With r2SCAN+SOC, we obtain for ordered Cd0.6Zn0.4S0.4Te0.6 (space group No. 44) a calculated band gap of 0.91 eV.

Calculations on CoFeMn2C4 (space group No. 82) with LDA yield a net magnetic moment of 0.12 μB/atom.